DFT results

At the LDA level, the (100) surface of YTi2Ir2 in I4/mmm (6.3 Å film) (remark: doubtful: it includes the strain energy of another functional's geometry) shows a surface energy of 2.0 J/m². At the r²SCAN level, a Si-for-Al substitution (site 1 of 3) in GaAl3N2As2 in Pm (1/12 substitution) shows a density of states within about 0.4 eV of the Fermi level of 0.086 states/eV per atom. At the HSE06+D3(BJ) level, Ga8TaTe7 in P-3m1 (far pair) shows a density of states within about 0.4 eV of the Fermi level of 0.180 states/eV per atom. According to HSE06, a sheet of Sn2PtSe6 in P-31m (layer number N = 1) has a calculated band gap of 2.1 eV.